Simulation summary

At the DFT-r2SCAN level, YCuSn2 (space group P4/nmm, no. 129) shows an electrons per atom (filled shells, Y 4d) of 2.3, a band centre from the Fermi level (filled shells, Y 4d) of -2.26 eV, an electrons per atom (filled shells, Cu 3d) of 9.7, a band centre from the Fermi level (filled shells, Cu 3d) of -3.31 eV, an electrons per atom (filled shells, Sn 5s) of 1.4 and a band centre from the Fermi level (filled shells, Sn 5s) of -7.31 eV.

At the r2SCAN+rVV10 level, PdBi2 (space group Fm-3m, no. 225) shows an electrons per atom (filled shells, Pd 4d) of 9.3, a band centre from the Fermi level (filled shells, Pd 4d) of -3.26 eV, an electrons per atom (filled shells, Bi 6s) of 1.9, a band centre from the Fermi level (filled shells, Bi 6s) of -10.86 eV, an electrons per atom (filled shells, Bi 6p) of 3.1 and a band centre from the Fermi level (filled shells, Bi 6p) of -3.17 eV.

According to DFT-r2SCAN, SrPdZn2 (space group R3m, no. 160) has an electrons per atom (filled shells, Pd 4d) of 9.7, a band centre from the Fermi level (filled shells, Pd 4d) of -3.19 eV, an electrons per atom (filled shells, Zn 3d) of 10 and a band centre from the Fermi level (filled shells, Zn 3d) of -7.48 eV.

At the DFT-r2SCAN level, Sr4Al6WO16 (space group I-43m, no. 217) shows an electrons per atom (filled shells, Al 3p) of 0.7, a band centre from the valence band top (filled shells, Al 3p) of -2.86 eV, an electrons per atom (filled shells, W 5d) of 3.2, a band centre from the valence band top (filled shells, W 5d) of -4.21 eV, an electrons per atom (filled shells, O 2p) of 5.2 and a band centre from the valence band top (filled shells, O 2p) of -2.09 eV.

According to DFT-r2SCAN, Cs4U2V2O13 (space group Pmmn, no. 59) has an electrons per atom (filled shells, V 3d) of 3.0, a band centre from the valence band top (filled shells, V 3d) of -3.57 eV, an electrons per atom (filled shells, O 2p) of 4.7 and a band centre from the valence band top (filled shells, O 2p) of -2.35 eV.

According to DFT-r2SCAN, Ba3Au3O (space group C2/m, no. 12) has an electrons per atom (filled shells, Ba 5p) of 5.9, a band centre from the Fermi level (filled shells, Ba 5p) of -13.81 eV, an electrons per atom (filled shells, Au 5d) of 9.9, a band centre from the Fermi level (filled shells, Au 5d) of -4.38 eV, an electrons per atom (filled shells, O 2p) of 5.2 and a band centre from the Fermi level (filled shells, O 2p) of -3.35 eV.

According to DFT-r2SCAN, La (space group R-3m) has an electrons per atom (filled shells, La 5d) of 2.3, a band centre from the Fermi level (filled shells, La 5d) of -0.88 eV, an electrons per atom (filled shells, La 4f) of 0.1 and a band centre from the Fermi level (filled shells, La 4f) of -0.56 eV.

According to DFT-r2SCAN, Sr2ZnRhO6 (space group P2_1/c, no. 14) has an electrons per atom (filled shells, Zn 3d) of 9.9, a band centre from the valence band top (filled shells, Zn 3d) of -4.59 eV, an electrons per atom (filled shells, Rh 4d) of 6.5, a band centre from the valence band top (filled shells, Rh 4d) of -4.73 eV, an electrons per atom (filled shells, O 2p) of 5.1 and a band centre from the valence band top (filled shells, O 2p) of -2.16 eV.

At the DFT-r2SCAN level, Sc3TiNb3N8 (space group R-3m, no. 166) shows an electrons per atom (filled shells, Sc 3d) of 1.5, a band centre from the Fermi level (filled shells, Sc 3d) of -4.11 eV, an electrons per atom (filled shells, Ti 3d) of 2.2, a band centre from the Fermi level (filled shells, Ti 3d) of -4.54 eV, an electrons per atom (filled shells, Nb 4d) of 3.2 and a band centre from the Fermi level (filled shells, Nb 4d) of -4.45 eV.

At the r2SCAN+U level, SrCaMnNbO6 (space group I-4m2, no. 119) shows an electrons per atom (filled shells, Mn 3d) of 4.9, a band centre from the valence band top (filled shells, Mn 3d) of -4.41 eV, an electrons per atom (filled shells, Nb 4d) of 2.6, a band centre from the valence band top (filled shells, Nb 4d) of -5.55 eV, an electrons per atom (filled shells, O 2p) of 5.1 and a band centre from the valence band top (filled shells, O 2p) of -3.96 eV.

According to r2SCAN+rVV10, KAuTe2 (space group P4/mbm, no. 127) has an electrons per atom (filled shells, K 3p) of 6.0, a band centre from the valence band top (filled shells, K 3p) of -13.98 eV, an electrons per atom (filled shells, Au 5d) of 9.6, a band centre from the valence band top (filled shells, Au 5d) of -4.52 eV, an electrons per atom (filled shells, Te 5s) of 1.9 and a band centre from the valence band top (filled shells, Te 5s) of -10.85 eV.

According to DFT-r2SCAN, Sr5Zn2Al (space group I4/mcm) has an electrons per atom (filled shells, Zn 3d) of 10, a band centre from the Fermi level (filled shells, Zn 3d) of -7.28 eV, an electrons per atom (filled shells, Al 3p) of 3.7 and a band centre from the Fermi level (filled shells, Al 3p) of -0.83 eV.